Calculated properties

MgCdCu4O6 [Pmm2, no. 25] | r²SCAN | energy of formation -1.16 eV/atom
CuGaSe2 [Ibam] | PET-OMat-S+D3(BJ) (machine-learned potential) | energy of formation -0.31 eV/atom; vs experiment: CuGaSe2 (I-42d): formation enthalpy = -316.6 kJ/mol
Co2AlGe [Fm-3m] | WC | energy of formation -0.39 eV/atom
FeIrMnGa [F-43m, no. 216] | r²SCAN+rVV10 | energy of formation -0.32 eV/atom
Mg2PbHg4Te7 [R3m, no. 160] | PBEsol | energy of formation -0.32 eV/atom
HfPd9Si2 [P4/mmm, no. 123] | PBEsol | energy of formation -0.61 eV/atom
TeAsI [C2/m] | r²SCAN+D3(BJ) | energy of formation -0.24 eV/atom
Ba2Na4Sn2SeS5Te2 [Cm] | PBEsol | energy of formation -1.11 eV/atom
Hf3Pd [Pm-3n] | PBEsol | energy of formation -0.29 eV/atom
Sb3Te3O [P63/m, no. 176] | PBEsol | energy of formation -0.30 eV/atom
Cu4Hg2SnGeS8 [Amm2] | r²SCAN (remark: doubtful: it includes the strain energy of another functional's geometry) | energy of formation -0.38 eV/atom
Lu2Hf2O7 [C2/m, no. 12] | LDA (remark: doubtful: it includes the strain energy of another functional's geometry) | energy of formation -3.73 eV/atom
BeTl2GeTe4 [Fmm2] | r²SCAN | energy of formation -0.27 eV/atom
BeHgZn3Te5 [Imm2, no. 44] | SCAN+rVV10 | energy of formation -0.36 eV/atom
Mo4SiC2P [P-6m2, no. 187] | RPA@r²SCAN | energy of formation -0.15 eV/atom
MnAg3 [P4/mmm, no. 123] | SOGGA (remark: doubtful: it includes the strain energy of another functional's geometry) | energy of formation 0.22 eV/atom
Lu6Te2S [C2/m, no. 12] | PET-MAD-S 1.6 (machine-learned potential) | energy of formation -0.97 eV/atom
TaAl2O4 [Imma, no. 74] | PBEsol | energy of formation -2.34 eV/atom
CaAl2Te4 [I422, no. 97] | PBEsol | energy of formation -0.74 eV/atom
V2PdAuNi8 [P-4m2, no. 115] | MACE-MPA-0 (machine-learned potential) | energy of formation -0.07 eV/atom
MgYAu2 [P4/mmm] | PET-OMAD-S (machine-learned potential) | energy of formation -0.73 eV/atom
Ba4IrO6 [R-3c, no. 167] | r²SCAN | energy of formation -2.42 eV/atom
Zr2OF5 [I4/mmm, no. 139] | LAK (remark: doubtful: it includes the strain energy of another functional's geometry) | energy of formation -3.86 eV/atom
In2Al2PSb3 [P4mm] | r²SCAN | energy of formation 0.02 eV/atom